First-principles data

hybrid DFT (HSE06) gives the (101̄0) surface plane of Sr₂CaAg₃ (P3̄m1) (9.3 Å film) a work function φ of 2.72 eV.
DFT (PBEsol) gives the (110) surface plane of Ce₂AuP₂O (C2/m) (3.9 Å film) a work function φ of 3.16 eV.
r2SCAN+SOC predicts that the (112̄0) surface plane of Ta₃TiC₄ (R3̄m) (6.2 Å film) has a work function φ of 4.16 eV.
DFT (r2SCAN) predicts that a slab model of the (010) surface of Sc₃Ta₂NbC₆ (about 14 Å thick ({11-20} on the underlying hexagonal axes), with Hf for the outermost Sc) has a work function φ of 3.92 eV.
DFT (PBEsol) gives an Al_Sn center in a sheet of WSnS₄ (1 in 6) a work function φ of 5.86 eV.
TM predicts that the (100) surface plane of Mg₆RhAg (I4/mmm) (11.4 Å film) has a work function φ of 3.98 eV.
rev-vdW-DF2 gives the (112̄0) surface plane of HfZrCTe (P3̄m1) (7.0 Å film) a work function φ of 4.17 eV.
hybrid DFT (HSE06) predicts that a slab model of the (100) surface of Ti₂Pt (about 8 Å thick, with Cu for the outermost Pt) has a work function φ of 3.37 eV.
HLE17 predicts that a neutral V_Ti center in a sheet of Ti₂MnTe₆ (27-atom cell) has a work function φ of 6.00 eV.
DFT (PBEsol) gives the (100) surface of TaWMo2 (Immm) (11.1 Å film) a work function φ of 4.20 eV.
DFT (PBEsol) gives a slab model of the (110) surface of RhPt₂Al₃ (about 8 Å thick) a work function φ of 4.96 eV.
HISS gives the (110) surface plane of Rh₂CuAl₃ (P4/mmm) (8.3 Å film) a work function φ of 4.74 eV.